Calculations on a Zn atom (bonded to 4 O at 1.89 to 2.02 Å) in amorphous mixed oxide of indium, gallium and zinc in the atomic proportions 4:2:3 (non-defective cell, melt-quench realization 6) with r2SCAN with semicore states (remark: such values missed their lab check; a learned potential made the glass) yield a ⁶⁷Zn quadrupole coupling C_Q (eQV_zz/h) of -13.7 MHz.
With LAK on r2SCAN geometries, we obtain for a Zn atom (bonded to 4 O; 3.74 Å from the defect) at an O vacancy (charge 0; the missing O was bonded to 1 In and 2 Ga; nearest metals Ga at 1.4 Å, Ga at 1.5 Å, In at 2.3 Å, In at 3.3 Å and In at 3.7 Å) in amorphous InGaZnO4 (cooled at 270 K/ps) (remark: such values missed their lab check; a learned potential made the glass; includes a lasting rearrangement of the glass) a ⁶⁷Zn quadrupole coupling C_Q (eQV_zz/h) of 33.3 MHz.
Calculations on a Zn atom (bonded to 4 O at 1.91 to 2.00 Å) in amorphous mixed oxide of indium, gallium and zinc in the atomic proportions 1:1:4 (non-defective cell, melt-quench realization 1) with LAK on r2SCAN geometries (remark: such values missed their lab check; a learned potential made the glass) yield a ⁶⁷Zn quadrupole coupling C_Q (eQV_zz/h) of -14.1 MHz.
Calculations on a Zn atom (bonded to 4 O at 1.90 to 2.11 Å) in amorphous mixed oxide of indium, gallium and zinc in the atomic proportions 2:1:1 (non-defective cell, melt-quench realization 7) with r2SCAN (remark: such values missed their lab check; a learned potential made the glass) yield a ⁶⁷Zn quadrupole coupling C_Q (eQV_zz/h) of 30.3 MHz and an EFG asymmetry parameter η of 0.24.
Calculations on a Zn atom (bonded to 4 O; 3.12 Å from the defect) at an O vacancy holding one H (charge -1; as H on metal; the missing O was bonded to 4 Zn; nearest metals Zn at 1.8 Å, Zn at 1.9 Å, Zn at 2.1 Å, Zn at 2.7 Å and Zn at 3.1 Å) in indium zinc oxide (amorphous, 1 In per 5 Zn) with HSE06 on r2SCAN geometries (remark: such values missed their lab check; a learned potential made the glass; it may ionize in a larger cell; metals trap two of the electrons, and in HSE06 such forms are almost never as stable as charge +1) yield a ⁶⁷Zn quadrupole coupling C_Q (eQV_zz/h) of 15.0 MHz.
Calculations on a Zn atom (bonded to 5 O; 3.62 Å from the defect) at an O vacancy holding one H (charge +1; as H on metal; the missing O was bonded to 1 Ga and 2 Zn; nearest metals Ga at 1.8 Å, Zn at 1.9 Å, Zn at 2.3 Å, Zn at 2.6 Å and Ga at 3.3 Å) in amorphous mixed oxide of indium, gallium and zinc in the atomic proportions 1:3:6 with HSE06 on r2SCAN geometries (remark: such values missed their lab check; a learned potential made the glass) yield a ⁶⁷Zn quadrupole coupling C_Q (eQV_zz/h) of -2.9 MHz.
With HSE06 on r2SCAN geometries, we obtain for a Zn atom (neighbours O at 1.94, 1.94, 2.00 and 2.14 Å; nearest metal Zn at 2.90 Å; 3.81 Å from the defect) at interstitial H (charge +1; as a hydroxyl; nearest metals Zn at 2.3 Å, Zn at 2.4 Å, Zn at 2.4 Å, Zn at 2.6 Å and Zn at 2.6 Å) in indium zinc oxide (amorphous, 1 In per 3 Zn) (remark: such values missed their lab check; a learned potential made the glass) a ⁶⁷Zn quadrupole coupling C_Q (eQV_zz/h) of 38.5 MHz and an EFG asymmetry parameter η of 0.46.
Calculations on a Zn atom (bonded to 4 O; 3.53 Å from the defect) at an O vacancy holding one H (charge -1; as H on metal; the missing O was bonded to 1 In, 1 Ga and 1 Zn; nearest metals Ga at 1.8 Å, Zn at 2.1 Å, In at 2.7 Å, In at 3.0 Å and Zn at 3.0 Å) in amorphous mixed oxide of indium, gallium and zinc in the atomic proportions 5:1:6 with HSE06 on r2SCAN geometries (remark: such values missed their lab check; a learned potential made the glass; it may ionize in a larger cell; metals trap two of the electrons, and in HSE06 such forms are almost never as stable as charge +1; includes a lasting rearrangement of the glass) yield a ⁶⁷Zn quadrupole coupling C_Q (eQV_zz/h) of 14.7 MHz.
Calculations on a Zn atom (bonded to 4 O; 3.86 Å from the defect) at interstitial H (charge -1; as a hydroxyl; nearest metals Zn at 2.6 Å, In at 2.6 Å, In at 2.7 Å, Ga at 3.0 Å and Ga at 3.1 Å) in amorphous mixed oxide of indium, gallium and zinc in the atomic proportions 1:3:2 with r2SCAN (remark: such values missed their lab check; a learned potential made the glass; metals trap two of the electrons, and in HSE06 such forms are almost never as stable as charge +1; the sign means little, as η is near 1) yield a ⁶⁷Zn quadrupole coupling C_Q (eQV_zz/h) of 9.6 MHz and an EFG asymmetry parameter η of 0.97.
Calculations on a Zn atom (bonded to 4 O; 3.74 Å from the defect) at interstitial H (charge -1; as a hydroxyl; nearest metals In at 2.4 Å, In at 2.7 Å, In at 2.7 Å, In at 2.7 Å and In at 2.8 Å) in indium zinc oxide (amorphous, 5 In per 1 Zn) with r2SCAN (remark: such values missed their lab check; a learned potential made the glass; it may ionize in a larger cell; metals trap two of the electrons, and in HSE06 such forms are almost never as stable as charge +1) yield a ⁶⁷Zn quadrupole coupling C_Q (eQV_zz/h) of -25.1 MHz and an EFG asymmetry parameter η of 0.56.
With HSE06 on r2SCAN geometries, we obtain for a Zn atom (bonded to 4 O; 3.68 Å from the defect) at an O vacancy (charge 0; the missing O was bonded to 2 In, 1 Ga and 1 Zn; nearest metals Ga at 1.8 Å, In at 2.1 Å, In at 2.1 Å, Zn at 2.5 Å and Ga at 3.5 Å) in amorphous mixed oxide of indium, gallium and zinc in the atomic proportions 5:1:3 (remark: such values missed their lab check; a learned potential made the glass; the sign means little, as η is near 1) a ⁶⁷Zn quadrupole coupling C_Q (eQV_zz/h) of 16.9 MHz.
Calculations on a Zn atom (bonded to 5 O; 3.85 Å from the defect) at an O vacancy holding two H (charge +2; as one H on metal and a hydroxyl; the missing O was bonded to 1 Ga and 3 Zn; nearest metals Ga at 1.9 Å, Zn at 1.9 Å, Zn at 2.1 Å, Zn at 2.8 Å and Zn at 3.3 Å) in gallium zinc oxide (amorphous, 1 Ga per 2 Zn) with LAK on r2SCAN geometries (remark: such values missed their lab check; a learned potential made the glass) yield a ⁶⁷Zn quadrupole coupling C_Q (eQV_zz/h) of -23.9 MHz.